Computed values

Compound & Case & Functional & Remark & Result \\
\hline
gaseous Ru(OAc)2 & - & PBE0-D3(BJ) & - & Ru-O distance (centre to ligand) 2.070 Å; intrinsic atomic orbital charge on the central Ru 0.94 e; Bader charge on the central Ru 1.19 e \\
transition state of the gas-phase ligand exchange Ru(acac)2(CO)2 + Si2H6 → RuH(acac)(CO)2 + CH3C(O)CHC(CH3)OSiH2SiH3 & singlet path; acac: acetylacetonate & ωB97X-D3(BJ) & - & Ru-O distance (breaking bond) 2.10 Å; Ru-O Mayer bond order (breaking bond) 0.21; Si-H distance (breaking bond) 1.77 Å; Si-H Mayer bond order (breaking bond) 0.38; Ru-H distance (forming bond) 1.63 Å; Ru-H Mayer bond order (forming bond) 0.57 \\
the gas-phase protolysis Ru(dmpd)2 + HCOOH → Ru(HCOO)(dmpd) + Hdmpd & Hdmpd: 2,4-dimethyl-1,3-pentadiene, dmpd: 2,4-dimethylpentadienyl & ωB97X-D3(BJ) & - & Ru-O distance (new bond in the first product) 2.13 Å; Ru-O Mayer bond order (new bond in the first product) 0.79; Hirshfeld charge on the Ru in the first product 0.43 e; H-C distance (new bond in the second product) 1.10 Å; H-C Mayer bond order (new bond in the second product) 0.96 \\
gas-phase reaction Ru(C2H5)Cp(CO)2 + Si(OH)(NH2)3 → Ru(OSi(NH2)3)(C2H5)(CO)2 + CpH & second reactant: a molecular model of a silanol on nitride; surface modeled: silicon nitride & ωB97X-D3(BJ) & the new group bends back onto the metal, which a surface may not allow & Ru-O distance (new bond in the first product) 2.04 Å; Ru-O Mayer bond order (new bond in the first product) 0.54; Hirshfeld charge on the Ru in the first product 0.40 e \\
transition state of the gas-phase ligand exchange Ru(acac)2(CO)2 + SiH2Cl2 → Ru(acac)Cl(CO)2 + SiH2ClOC(CH3)(CHC(CH3)(O)) & singlet path; acac: acetylacetonate & ωB97X-V & - & Ru-O distance (breaking bond) 2.12 Å; Ru-O Mayer bond order (breaking bond) 0.47; Si-Cl distance (breaking bond) 2.31 Å; Si-Cl Mayer bond order (breaking bond) 0.72; Ru-Cl distance (forming bond) 3.08 Å; Ru-Cl Mayer bond order (forming bond) 0.24 \\
gas-phase oxygen transfer Ru(C2H5)Cp(CO) + N2O → RuO(C2H5)Cp(CO) + N2 & - & ωB97X-D3(BJ) & - & Ru-O distance (new bond in the first product) 1.78 Å; Ru-O Mayer bond order (new bond in the first product) 1.49; Hirshfeld charge on the Ru in the first product 0.46 e \\
gaseous RuOBr3⁺ & triplet, cation of: tribromooxoruthenium & ωB97X-D3(BJ) & - & Ru-O distance 1.617 Å; Ru-Br distance (center to ligand) 2.273 Å; Br-Ru-Br angle 105 degrees; Br-Ru-O angle 114 degrees \\
gaseous Ru(acac)2⁻ & doublet, anion of: bis(acetylacetonato)ruthenium & ωB97X-D3(BJ) & - & Ru-O distance (center to ligand) 2.029 Å; smallest O-Ru-O angle 87 degrees; largest O-Ru-O angle 180 degrees \\